Simulation summary

- a-SiO2 with a surface fluorine concentration of 4.1 at./nm², etch step (*O)SiF3 + FNO(g) → *ONO + SiF4(g) (FNO breaking the last Si-O back bond; once the site has reacted with 2 HF), four-coordinate Si site, Si-F = 1.56/1.57/1.57 Å and Si-O = 1.60 Å in the initial state, 1.60 Å bond dissociates, 1.45 nm² periodic cell: HSE06-D3(BJ)//r²SCAN+rVV10 (remark: r2SCAN+rVV10 missed its lab check on barriers; a better way to the gas may need less; a lower path may exist; one patch of a glass that a learned potential made; one site of one small amorphous model; the surface is metastable, as it has a lower form) overall barrier (largest rise from any state to a later one, desorption included) 0.73 eV
- amorphous ZrF4, ligand transfer F* + Hhfac → hfac* + HF, which hands hfac to a top Zr atom (originally bonded to 6 F), 1.39 nm² slab cell: RPBE//r²SCAN+rVV10 (remark: r2SCAN+rVV10 missed its lab check on barriers; one site of one small amorphous model; other bonds change too; the saddle may be that of another motion) overall barrier (largest rise from any state to a later one, desorption included) 1.28 eV
- InF3 (01-12) surface, ligand transfer F* + BCl3 → Cl* + BFCl2, which hands Cl to a top In atom (originally bonded to 6 F), 1.17 nm² slab cell: rev-vdW-DF2//r²SCAN+rVV10 (remark: r2SCAN+rVV10 missed its lab check on barriers; a lower path may exist; a more strongly bound state lies off this path; the saddle may be that of another motion) overall barrier (largest rise from any state to a later one, desorption included) 0.22 eV
- hydroxyl-covered α-Al2O3(0001) surface bearing 15.3 bridging OH groups nm⁻², reaction O-H* + Fe(iPr-amd)2 → O-Fe(iPr-amd)* + HiPr-amd (first ligand exchange; iPr-amd = N,N'-diisopropylacetamidinato), in-plane supercell area 1.37 nm²: ωB97M-V//r²SCAN+rVV10 (remark: r2SCAN+rVV10 missed its lab check on barriers) overall barrier (largest rise from any state to a later one, desorption included) 1.14 eV
- fluorinated β-Ga2O3(010), with 11.6 F per nm², ligand transfer F* + Zn(CH3)2 → CH3* + ZnF(CH3), which hands CH3 to a top Ga atom (originally bonded to 3 F and 2 O), 1.37 nm² cell: HSE06-D3(BJ)//r²SCAN+rVV10 (remark: r2SCAN+rVV10 missed its lab check on barriers; no saddle was found; the product has a lower form; the surface is metastable, as it has a lower form) overall barrier (largest rise from any state to a later one, desorption included) 2.23 eV
- inward F diffusion at stepped Rh(211), fluorine coverage 1.4 nm⁻², from the most favorable site on the surface to the most favorable one at most 2.15 Å beneath it: r²SCAN+rVV10 on rescaled rev-vdW-DF2 geometries (remark: not checked against measurements; the slab may have a lower magnetic state; the saddle leads to a state with a displaced host atom) overall barrier (without zero-point energy) 4.27 eV
- inward migration of chlorine at the Ni/Si-terminated (111) surface of NiSi, axes b < a < c, 1.3 Cl atoms/nm², from its most stable site on the surface to that 2.15 to 4.3 Å deep: BEEF-vdW on rescaled rev-vdW-DF2 geometries (remark: not checked against measurements; a whole plane shifted sideways, so it may depend on the slab's size; the saddle leads to a state with a displaced host atom) overall barrier (without zero-point energy) 6.95 eV
- near-surface diffusion of atomic H into the Mo(111) slab, hydrogen coverage 1.9 nm⁻², from the most favorable site on the surface to the most favorable one at most 2.15 Å beneath it: BEEF-vdW on rescaled rev-vdW-DF2 geometries (remark: the same calculation in rev-vdW-DF2 missed its lab check; run without spin, though it may be magnetic) overall barrier (without zero-point energy) 1.51 eV
- (-111) surface of monoclinic HfO2, hydroxylated with 2.3 terminal and 2.3 bridging OH per nm², reaction O-H* + SiH(NMe2)3 → O-SiH(NMe2)2* + HNMe2 (first ligand exchange), A_cell = 1.31 nm²: rev-vdW-DF2//r²SCAN+rVV10 (remark: r2SCAN+rVV10 missed its lab check on barriers; a higher saddle may lie on the way; includes a rearrangement after desorption) overall barrier (largest rise from any state to a later one, desorption included) 0.48 eV
- β-Si3N4(0001) with 6.0 NH2 and 6.0 NH per nm², reaction N-H* + Sn(tBu)(NMe2)3 → N-Sn(tBu)(NMe2)2* + HNMe2 (first ligand exchange), 1.50 nm² cell: rev-vdW-DF2//r²SCAN+rVV10 (remark: r2SCAN+rVV10 missed its lab check on barriers; includes a rearrangement after desorption) overall barrier (largest rise from any state to a later one, desorption included) 1.26 eV
- 5-fold site on the ScF3(100) surface, ligand transfer F* + HCOOH → HCOO* + HF, which hands HCOO to a top Sc atom (originally bonded to 5 F), 1.62 nm² slab cell: rev-vdW-DF2//r²SCAN+rVV10 (remark: r2SCAN+rVV10 missed its lab check on barriers; a lower path may exist; the product has a lower form) overall barrier (largest rise from any state to a later one, desorption included) 1.70 eV
- amorphous HfF4, ligand transfer F* + Al(C2H5)3 → C2H5* + AlF(C2H5)2, which hands C2H5 to a top Hf atom (originally bonded to 6 F), 1.39 nm² cell: HSE06-D3(BJ)//r²SCAN+rVV10 (remark: r2SCAN+rVV10 missed its lab check on barriers; a higher saddle may lie on the way; a lower path may exist; a more strongly bound state lies off this path; one site of one small amorphous model) overall barrier (largest rise from any state to a later one, desorption included) 1.99 eV
- near-surface diffusion of atomic P into the Ru(10-11) slab, P at 1.5 atoms/nm², initial state the most stable surface site, final state the most stable site 2.15–4.3 Å beneath the surface: rev-vdW-DF2 (remark: not checked against measurements; the saddle leads to a state with a displaced host atom) overall barrier (without zero-point energy) 5.90 eV, zero-point correction to the barrier 0.01 eV, rate prefactor (300 °C) 2.8e+12 s⁻¹
- outward diffusion of O at the Si-terminated tetragonal WSi2(112) surface, the most weakly bound atom of an adsorbed layer of 4.8 O atoms/nm² (4 per cell), with the others left on the surface, from its most stable site 2.15 to 4.3 Å deep to that up to 2.15 Å deep: BEEF-vdW on rescaled rev-vdW-DF2 geometries (remark: not checked against measurements; a lower route may have been missed) overall barrier (without zero-point energy) 0.74 eV
- nitrogen out-diffusion at the Si-terminated MnP-type RhSi(011) surface, lattice parameters b < a < c, adsorbed N at 5.1 atoms/nm² (4 per cell), the weakest-bound one taken from its lowest-energy site up to 2.15 Å deep to its lowest-energy surface site, others left on the surface: RPBE on rescaled rev-vdW-DF2 geometries (remark: not checked against measurements; the saddle leads to a state with another adatom moved) overall barrier (without zero-point energy) 0.98 eV
- α-AlF3(11-20) slab, ligand transfer F* + Al(CH3)3 → CH3* + AlF(CH3)2, which hands CH3 to a top Al atom (originally bonded to 5 F), 1.39 nm² slab cell: RPBE//r²SCAN+rVV10 (remark: r2SCAN+rVV10 missed its lab check on barriers; a higher saddle may lie on the way; a more strongly bound state lies off this path) overall barrier (largest rise from any state to a later one, desorption included) 0.71 eV
- ZnF2(110) slab with one more ZnF2 unit, ligand transfer F* + BCl3 → Cl* + BFCl2, which hands Cl to the added Zn atom (originally bonded to 5 F), 1.65 nm² slab cell: RPBE//r²SCAN+rVV10 (remark: r2SCAN+rVV10 missed its lab check on barriers; the product has a lower form) overall barrier (largest rise from any state to a later one, desorption included) 0.00 eV
- bare SnO2 rutile (110), etch step *Sn + *OH + HBr(g) → *Sn-Br + H2O(g) (HBr turning OH into H2O; once the site has reacted with 1 HBr), A_cell = 1.29 nm²: RPBE//r²SCAN+rVV10 (remark: not checked against measurements; a better way to the gas may need less; no saddle was found; sensitive to the slab's thickness) overall barrier (largest rise from any state to a later one, desorption included) 1.35 eV
- migration of the F atom from a deeper site toward the Si-terminated (011) surface of IrSi, cell convention b < a < c, the least tightly bound atom in a 5.1 F/nm² overlayer (4 per cell), the others kept adsorbed, most stable site with 2.15 Å ≤ d ≤ 4.3 Å → most stable site with d ≤ 2.15 Å, d the depth: r²SCAN+rVV10 on rescaled rev-vdW-DF2 geometries (remark: not checked against measurements; a whole plane shifted sideways, so it may depend on the slab's size) overall barrier (without zero-point energy) 0.72 eV
- inward boron diffusion at ZrSi2(021) (Si-terminated), axes c < a < b, 1.6 B atoms/nm², from its most stable site up to 2.58 Å deep to that 2.58 to 5.16 Å deep: r²SCAN+rVV10 on rescaled rev-vdW-DF2 geometries (remark: not checked against measurements; metastable, as a structure with a displaced host atom lies lower; the saddle leads to a state with a displaced host atom) overall barrier (without zero-point energy) 1.36 eV
- Ta(110) with 3.3×10¹⁴ F/cm² on its terrace, etch step *TaF3 + *F → TaF4(g) (the Ta is an adatom, and takes F from the terrace), 1.23 nm² slab cell: rev-vdW-DF2//r²SCAN+rVV10 (remark: not checked against measurements; a lower path may exist; its electronic state is in doubt; the open-shell product is less sure) overall barrier (largest rise from any state to a later one, desorption included) 3.34 eV
- fluorinated rutile TiO2(110), with 5.2 terminal F and 5.2 bridging F per nm², etch step *TiF + *O + HF(g) + H2O(g) → *TiF-F + *O-H + H2O(g) (HF splitting its H-F bond over TiF and O, with H2O as the proton's relay), 1.15 nm² cell: RPBE//r²SCAN+rVV10 (remark: not checked against measurements; a better way to the gas may need less; a higher saddle may lie on the way; sensitive to the slab's thickness; the saddle covers only a later part of the step; the surface is metastable, as it has a lower form) overall barrier (largest rise from any state to a later one, desorption included) 1.17 eV
- outdiffusion of atomic oxygen at the aluminum/ruthenium-terminated RuAl(110) surface, 1.3 O atoms/nm², from the most stable subsurface site within 2.15 Å of the surface to the most stable surface site: RPBE on rescaled rev-vdW-DF2 geometries (remark: not checked against measurements) overall barrier (without zero-point energy) 0.00 eV
- outdiffusion of atomic nitrogen at the silicon/titanium-terminated TiSi(210) surface, axes b < c < a, 1.0 N atoms/nm², from its most stable site up to 2.15 Å deep to that on the surface: r²SCAN+rVV10 on rescaled rev-vdW-DF2 geometries (remark: not checked against measurements; a lower route may have been missed) overall barrier (without zero-point energy) 0.78 eV
- outward diffusion of O at the Si-terminated PtSi(011) surface, axes b < a < c, 1.3 O atoms/nm², from its most stable site 2.37 to 4.73 Å deep to that up to 2.37 Å deep: RPBE on rescaled rev-vdW-DF2 geometries (remark: not checked against measurements) overall barrier (without zero-point energy) 0.77 eV
- hydroxylated monoclinic ZrO2(001), with 7.5 bridging OH per nm², reaction O-H* + Ti(NMe2)4 → O-Ti(NMe2)3* + HNMe2 (first ligand exchange), A_cell = 1.07 nm²: RPBE//r²SCAN+rVV10 (remark: r2SCAN+rVV10 missed its lab check on barriers; no saddle was found; the barrier from the intact adsorbed state is unknown; the path ends above the lowest product, and the step's own rise may be far lower) overall barrier (largest rise from any state to a later one, desorption included) 1.57 eV
- outward F diffusion at Pd(111), the most weakly bound atom of an adsorbed layer of 5.0 F atoms/nm² (3 per cell), with the others left on the surface, from its most stable site 2.15 to 4.3 Å deep to that on the surface: BEEF-vdW on rescaled rev-vdW-DF2 geometries (remark: not checked against measurements; a host atom moved far off its site; the saddle leads to a state with a displaced host atom) overall barrier (without zero-point energy) 0.54 eV
- a-Ta2O5 surface, OH coverage 4.7 nm⁻², reaction O-Ta(NMe2)4* + H2O → O-Ta(NMe2)3(OH)* + HNMe2 (co-reactant's ligand exchange; following O-H* + Ta(NMe2)5 → O-Ta(NMe2)4* + HNMe2; the grafted Ta is bonded to one O and one OH of the surface), in-plane supercell area 1.27 nm²: ωB97M-V//r²SCAN+rVV10 (remark: r2SCAN+rVV10 missed its lab check on barriers; a barrierless path may exist; one patch of a glass that a learned potential made; the path ends above the lowest product, and the step's own rise may be far lower) overall barrier (largest rise from any state to a later one, desorption included) 1.03 eV
- MgCl2 (10-14) surface, ligand transfer Cl* + Sn(acac)2 → acac* + SnCl(acac), which hands acac to a top Mg atom (originally bonded to 5 Cl), 1.56 nm² slab cell: ωB97M-V//r²SCAN+rVV10 (remark: r2SCAN+rVV10 missed its lab check on barriers; a lower path may exist; a more strongly bound state lies off this path) overall barrier (largest rise from any state to a later one, desorption included) 1.18 eV
- N diffusion into the Si-terminated hexagonal MoSi2(10-11) surface, 9.8 N/nm² adlayer (7/cell), weakest-bound atom, subsurface ≤ 2.15 Å deep → 2.15–4.3 Å deep, most stable site of each range, rest on the surface: rev-vdW-DF2 (remark: not checked against measurements; the layer reconstructs the surface, and other reconstructions may be lower; a whole plane shifted sideways, so it may depend on the slab's size) overall barrier (without zero-point energy) 2.51 eV, zero-point correction to the barrier -0.03 eV, rate prefactor (300 °C) 8.1e+12 s⁻¹
- inward migration of oxygen at the Co/Si-terminated (100) surface of CoSi, O overlayer of areal density 10.3 nm⁻² (8 atoms per cell), most weakly held atom penetrating from its optimal site on the surface to its optimal site no more than 2.15 Å beneath it, remainder left adsorbed: BEEF-vdW on rescaled rev-vdW-DF2 geometries (remark: not checked against measurements; metastable, as a structure with a displaced host atom lies lower; the highest saddle may be that of a move along the surface; the saddle leads to a state with another adatom moved) overall barrier (without zero-point energy) 1.53 eV
- bare GaSb(110), etch step *Ga + *SbH2 + HCl(g) → *Ga-Cl + SbH3(g) (HCl turning SbH2 into SbH3; once the site has reacted with 2 HCl), 1.58 nm² cell: rev-vdW-DF2//r²SCAN+rVV10 (remark: not checked against measurements; a better way to the gas may need less; a higher saddle may lie on the way; the saddle covers only a later part of the step) overall barrier (largest rise from any state to a later one, desorption included) 1.12 eV